| Crystal | Symmetry | System | Functional | Average DOS within approximately ±0.4 eV of the Fermi level [states/eV per atom] |
|---|---|---|---|---|
| Sn3ZnPt4Ca2 | P-4m2 | point defect V_Sn^× (4-fold site), 30-site supercell | HSE06 hybrid DFT | 0.407 |